{"compound": "triclinic Rb2U3O8(TeO3)2", "space_group": "#2", "method": "the Bethe-Salpeter equation (on r2SCAN's bands)", "BSE binding energy of the lowest singlet exciton [eV]": 1.545, "exciton singlet–triplet splitting [meV]": 843.8, "oscillator strength of the first bright exciton along its strongest polarization direction [per nm³]": 0.311, "total oscillator strength f_tot of the first bright exciton [per nm³]": 0.10, "energy spacing from the lowest singlet exciton (S1) to the first nondark one [meV]": 153, "splitting between the lowest singlet and the lowest bright exciton [meV]": 304}
{"compound": "Na4UO5", "space_group": "I4/m", "method": "the Bethe-Salpeter equation (on r2SCAN's bands)", "BSE binding energy of the lowest singlet exciton [eV]": 2.016, "exciton singlet–triplet splitting [meV]": 514.9, "energy spacing from the lowest singlet exciton (S1) to the first nondark one [meV]": 952, "splitting between the lowest singlet and the lowest bright exciton [meV]": 952}
{"compound": "hexagonal Sr5(AsO4)3F", "space_group": "#176", "system": "gap: G0W0", "method": "the Bethe-Salpeter equation (on r2SCAN's bands)", "BSE binding energy of the lowest singlet exciton [eV]": 1.114, "splitting between the lowest singlet and the lowest bright exciton [meV]": 274, "energy spacing from the lowest singlet exciton (S1) to the first nondark one [meV]": 169, "total oscillator strength f_tot of the first bright exciton [per nm³]": 0.27, "oscillator strength of the first bright exciton along its strongest polarization direction [per nm³]": 0.4, "exciton singlet–triplet splitting [meV]": 350.9}
{"compound": "Pm2O3", "space_group": "Ia-3", "method": "the Bethe-Salpeter equation (on r2SCAN's bands)", "BSE binding energy of the lowest singlet exciton [eV]": 0.466, "exciton singlet–triplet splitting [meV]": 56.3, "oscillator strength of the first bright exciton along its strongest polarization direction [per nm³]": 0.4, "total oscillator strength f_tot of the first bright exciton [per nm³]": 0.40, "energy spacing from the lowest singlet exciton (S1) to the first nondark one [meV]": 15, "splitting between the lowest singlet and the lowest bright exciton [meV]": 15}
{"compound": "monoclinic Ge(SeO3)2", "space_group": "#14", "method": "the Bethe-Salpeter equation (on r2SCAN's bands)", "BSE binding energy of the lowest singlet exciton [eV]": 1.059, "exciton singlet–triplet splitting [meV]": 883.8, "oscillator strength of the first bright exciton along its strongest polarization direction [per nm³]": 6.5, "total oscillator strength f_tot of the first bright exciton [per nm³]": 2.15, "energy spacing from the lowest singlet exciton (S1) to the first nondark one [meV]": 0.000, "splitting between the lowest singlet and the lowest bright exciton [meV]": 0.000}
{"compound": "NdTa3O9", "space_group": "P21/m", "method": "the Bethe-Salpeter equation (on r2SCAN's bands)", "BSE binding energy of the lowest singlet exciton [eV]": 0.760, "exciton singlet–triplet splitting [meV]": 124.9, "energy spacing from the lowest singlet exciton (S1) to the first nondark one [meV]": 148}
{"compound": "scheelite-type PbWO4", "space_group": "I41/a", "method": "the Bethe-Salpeter equation (on r2SCAN's bands)", "BSE binding energy of the lowest singlet exciton [eV]": 0.577, "exciton singlet–triplet splitting [meV]": 139.6, "oscillator strength of the first bright exciton along its strongest polarization direction [per nm³]": 8.0, "total oscillator strength f_tot of the first bright exciton [per nm³]": 5.34, "energy spacing from the lowest singlet exciton (S1) to the first nondark one [meV]": 0.000, "splitting between the lowest singlet and the lowest bright exciton [meV]": 0.000}
{"compound": "Nd2O3", "space_group": "P-3m1", "method": "the Bethe-Salpeter equation (on r2SCAN's bands)", "BSE binding energy of the lowest singlet exciton [eV]": 0.563, "exciton singlet–triplet splitting [meV]": 177.9, "oscillator strength of the first bright exciton along its strongest polarization direction [per nm³]": 1.1, "total oscillator strength f_tot of the first bright exciton [per nm³]": 0.35, "energy spacing from the lowest singlet exciton (S1) to the first nondark one [meV]": 121, "splitting between the lowest singlet and the lowest bright exciton [meV]": 121}
{"compound": "M'-type TmTaO4", "method": "the Bethe-Salpeter equation (on r2SCAN's bands)", "BSE binding energy of the lowest singlet exciton [eV]": 1.311, "exciton singlet–triplet splitting [meV]": 106.1, "energy spacing from the lowest singlet exciton (S1) to the first nondark one [meV]": 0.000}
{"compound": "monoclinic Ga2C4As2N2H16S7", "space_group": "#15", "method": "the Bethe-Salpeter equation (on r2SCAN's bands)", "BSE binding energy of the lowest singlet exciton [eV]": 0.832, "exciton singlet–triplet splitting [meV]": 378.8, "oscillator strength of the first bright exciton along its strongest polarization direction [per nm³]": 0.4, "total oscillator strength f_tot of the first bright exciton [per nm³]": 0.13, "energy spacing from the lowest singlet exciton (S1) to the first nondark one [meV]": 14, "splitting between the lowest singlet and the lowest bright exciton [meV]": 14}
{"compound": "tetragonal Bi2MgNb2O9", "space_group": "#139", "method": "the Bethe-Salpeter equation (on r2SCAN's bands)", "BSE binding energy of the lowest singlet exciton [eV]": 0.228, "energy spacing from the lowest singlet exciton (S1) to the first nondark one [meV]": 228}
{"compound": "tetragonal CaLaAlO4", "space_group": "#107", "system": "gap: HSE06", "method": "the Bethe-Salpeter equation (on r2SCAN's bands)", "BSE binding energy of the lowest singlet exciton [eV]": 0.493, "splitting between the lowest singlet and the lowest bright exciton [meV]": 0.000, "energy spacing from the lowest singlet exciton (S1) to the first nondark one [meV]": 0.000, "total oscillator strength f_tot of the first bright exciton [per nm³]": 0.34, "oscillator strength of the first bright exciton along its strongest polarization direction [per nm³]": 0.5, "exciton singlet–triplet splitting [meV]": 45.7}